Calculated properties

With PBEsol, we obtain for Ag1 Al2 Cu1 Te4 in No. 121 a formation energy of -0.28 eV/atom.
With r²SCAN, we obtain for C1 Si5 in No. 156 a lattice constant a of 3.598 Å, a lattice constant c of 8.976 Å, a density of 2.516 g/cm³, a mean distance to the nearest neighbour of 2.130 Å, a shortest distance from Si to its first shell of neighbours of 1.914 Å and a longest distance from Si to its first shell of neighbours of 2.341 Å.